{"compound": "monoclinic zirconia", "space_group": "P2_1/c, no. 14", "system": "Sc_Zr-Ta_Zr complex, charge -1, spin 1/2, about C1 symmetry, nucleus: Zr with 7 O at 2.06 to 2.26 Å, 3.47 Å from the atom with the most spin", "method": "hybrid DFT (HSE06)", "remark": "not checked against measurements", "C_Q(⁹¹Zr) [MHz]": -21.7, "quadrupole asymmetry parameter": 0.13}
{"compound": "HfZrO4", "space_group": "Pc", "system": "Sc on Hf's site next to a vacancy of O, polar orthorhombic phase, Hf and Zr in alternate (001) planes, charge 0, spin 1/2, on the O site with 2 Hf and 1 Zr at a mean 2.11 Å, about C1 symmetry, nucleus: Zr with 6 O at 2.02 to 2.22 Å, with the most spin", "method": "hybrid DFT (HSE06)", "C_Q(⁹¹Zr) [MHz]": -60.0, "quadrupole asymmetry parameter": 0.22, "net unpaired spin inside the atomic Voronoi polyhedron [electrons]": 0.246, "N_s↑ − N_s↓ in the atom's PAW sphere [electrons]": 0.022, "N_p↑ − N_p↓ in the atom's PAW sphere [electrons]": 0.005, "d-orbital spin population in the atom's PAW sphere [electrons]": 0.095}